* rhombohedral Bi2Te3 [R-3m]: HSE06+D3(BJ) calculated widest gap near the Fermi level 0.714 eV, calculated gap between filled and empty levels 0.714 eV [measured: band gap = 0.13 eV (298 K)]